Calculated properties

Compound; Symmetry; Case; measured; Method; Remark; Magnetic moment per atom [μ_B/atom]
PtNi2; Cmcm; (010) surface, 11.0 Å film; -; MS-B86bl; -; 0.68
CuV2O6 (copper(II) metavanadate); P-1; (110) slab, film 12.8 angstroms in thickness; -; WC; -; 0.11
Pd7Ni5; C2/m; (100) surface, 16.3 Å film; -; DFT (r2SCAN); -; 0.58
Co3Cu; P4/mmm; -; -; DFT-LDA; -; 1.11
intermetallic Hf3FeRh2; P4/mmm; -; -; DFT (PBEsol); -; 0.12
intermetallic Fe5Pt4; I4/mmm; -; -; MS-B86bl; -; 1.80
intermetallic FeRuCoNi; Fmmm; -; -; HISS; -; 1.89
intermetallic Mg3VRh4; P4/mmm; -; -; hybrid DFT (HSE06); doubtful: the run may have ended in a false, metastable or unconverged electronic or spin state; 0.13
intermetallic VCr3Fe5; Imm2; -; -; optB86b-vdW; doubtful; 1.01
RuNi4Ag3; P1; -; -; DFT (r2SCAN); -; 0.56
intermetallic RhCo3Ni2; P3m1; (11-20) slab, film 3.8 angstroms in thickness; -; vdW-DF-C09; -; 1.26
intermetallic FeCoNi2; P-3m1; (11-20) slab, film 7.4 angstroms in thickness; -; optB88-vdW; -; 1.44
lithium praseodymium germanide (LiPrGe); P-62m; -; -; DFT (r2SCAN); -; 0.67
intermetallic Co2CuAl3; P4/mmm; (110) slab, film 6.0 angstroms in thickness; -; SOGGA; doubtful; 0.16
intermetallic MnFe3; P4/mmm; -; -; DFT (PBEsol); -; 1.79
intermetallic Cr3Co; Cmcm; (001) slab, film 4.0 angstroms in thickness; -; DFT (r2SCAN); doubtful; 0.54
CoAg2Cu; R3m; (11-20) surface, 4.1 Å film; -; DFT (PBEsol); -; 0.45
RbMgCrBr6; -; (11-20) film, about 10 Å thick, with I for the outermost Br; -; WC; -; 0.33
intermetallic NiFe; -; film, in (110) orientation,, around 9 Å thick, {100} surface in the parent cubic setting; -; vdW-DF-cx; -; 1.67
rubidium manganese fluoride (Rb2MnF5); P4/mmm; -; -; LDA+U; not the ground state; 0.50
perovskite YRuO3; -; (001) slab, film 7.7 angstroms in thickness; -; DFT (PBEsol); -; 0.35
MnNi5; Cmmm; -; -; hybrid DFT (HSE06); -; 1.29
iron thallium selenide (Fe2TlSe2); I4/mmm; (100) slab, film 7.2 angstroms in thickness; -; HSE12s; -; 1.40
intermetallic CoNi3; C2/m; -; Co0.25Ni0.75 (alloy, fcc, Fm-3m): saturation moment per atom = 0.876 μB (298 K); DFT (r2SCAN); -; 0.97
lithium europium oxide (LiEuO2); Pnma; (100) slab, film 5.6 angstroms in thickness; -; DFT (r2SCAN); -; 1.50
tantalum cobalt boride (Ta2Co6B); Fm-3m; (111) slab, film 12.7 angstroms in thickness; -; DFT (r2SCAN); -; 0.26
manganese iron cobalt germanide (Mn5Fe7Co2Ge2); Pm; -; -; HISS; -; 2.67
Mn2B; Fddd; (010) surface, 3.5 Å film; -; r²SCAN+rVV10; -; 1.98
calcium ruthenium copper oxide (Ca2RuCuO6); R3; -; -; hybrid DFT (HSE06); doubtful; 0.10
iron cobalt germanide (FeCo4Ge); -; film, in (100) orientation,, thickness: approx. 15 Å, indexing: ordered cell, substitution: Ir for outermost Co; -; DFT (r2SCAN); -; 1.36
vanadium chromium iridium silicide (VCrIrSi); F-43m; (110) slab, film 6.2 angstroms in thickness; -; DFT (r2SCAN); doubtful; 0.46
intermetallic CoNiCu3Al5; P4mm; (110) slab, film 4.1 angstroms in thickness; -; HSEsol; -; 0.17